When a sheet of CoRe2O8 (P-3m1) (1 layer) is calculated with rev-vdW-DF2, the near-Fermi-level density of states (DOS, window half-width ≈ 0.2 eV) is 0.483 states/eV per atom, the spin polarisation of the electronic states near the Fermi level is -100 % and the largest local magnetic moment (spin contribution) is 2.561 Bohr magnetons.

When Sc3Ru2Co (No. 65) is calculated with DFT (PBEsol), the near-Fermi-level density of states (DOS, window half-width ≈ 0.2 eV) is 0.761 states/eV per atom, the Hill shear modulus is 62.77 GPa, the aggregate Young's modulus Y (VRH) is 164.9 GPa, the Voigt-Reuss-Hill Poisson ratio ν_VRH is 0.314, the longitudinal acoustic velocity (polycrystalline average) is 5.710 km/s and the aggregate shear-wave velocity VS is 2.974 km/s.

We ran hybrid DFT (HSE06) on the (100) face of LaAuAgGe2 (No. 119) (8.7 Å thick) and found that its near-Fermi-level density of states (DOS, window half-width ≈ 0.2 eV) is 0.410 states/eV per atom.

We ran hybrid DFT (HSE06) on Mg2YNi (No. 63) and found that its near-Fermi-level density of states (DOS, window half-width ≈ 0.2 eV) is 0.470 states/eV per atom.

We ran DFT (PBEsol) on a film with its surfaces parallel to the (001) planes of HfNb6Mo2 (≈9-Å-thick layer with the outermost Nb substituted by V, indices in the ordered crystal's lattice basis) and found that its near-Fermi-level density of states (DOS, window half-width ≈ 0.2 eV) is 1.208 states/eV per atom.

We ran DFT (PBEsol) on Sr2PtZn (No. 11) and found that its near-Fermi-level density of states (DOS, window half-width ≈ 0.2 eV) is 0.535 states/eV per atom.

When TaW2MoP4 (No. 187) is calculated with DFT (PBEsol), the near-Fermi-level density of states (DOS, window half-width ≈ 0.2 eV) is 0.403 states/eV per atom, the Hill shear modulus is 143.8 GPa, the aggregate Young's modulus Y (VRH) is 359.9 GPa, the single-crystal elastic constant C11 is 358.3 GPa, the single-crystal elastic constant C12 is 137.6 GPa and the single-crystal elastic constant C13 is 181.1 GPa.

We ran HSEsol+SOC on Sc5Bi (No. 65) and found that its near-Fermi-level density of states (DOS, window half-width ≈ 0.2 eV) is 1.069 states/eV per atom.